First-principles data

amorphous In-Ga-Zn oxide (In:Ga:Zn = 5:1:6), Zn atom (bonded to 5 O; to 4 O without the defect; 3.49 Å from the defect) at an O vacancy holding one H (charge -1; as H on metal; the missing O was bonded to 1 In, 1 Ga and 2 Zn; nearest metals Ga at 1.5 Å, Zn at 1.9 Å, In at 2.0 Å, Zn at 2.7 Å and Zn at 2.8 Å) by LAK on r2SCAN geometries (remark: such values missed their lab check; a learned potential made the glass; it may ionize in a larger cell; metals trap two of the electrons, and in HSE06 such forms are almost never as stable as charge +1) => ⁶⁷Zn NQCC (C_Q) 15.8 MHz